Crystal & Symmetry & experiment & Functional & Remark & ΔEf [eV/atom] \\
\hline
ZrRu₂Si₂ & I4/mmm, #139 & - & MACE-MPA-0 (machine-learned potential) & - & -0.78 \\
Sc2BiSbTe6 & Pm & - & r2SCAN+D3(BJ) & - & -0.81 \\
Mg₃N₂ & P6₃/mmc, #194 & Mg3N2 (Ia-3): formation enthalpy = -461.2 kJ/mol (298 K) & HSE06 hybrid DFT & - & -0.71 \\
InGa4P5 & I-4m2 & - & r2SCAN meta-GGA & - & -0.47 \\
ScZrPSe & R3m, #160 & - & PET-OMat-S (machine-learned potential) & - & -1.47 \\
TaFeRhZn & F4̄3m, #216 & - & vdW-DF & doubtful: it includes the strain energy of another functional's geometry & -0.29 \\
TiPdAu₂ & Pmmn, #59 & - & DFT (PBEsol) & - & -0.49 \\
MgCu₂SiTe₄ & Pmn2₁, #31 & - & MACE-MPA-0 (machine-learned potential) & - & -0.30 \\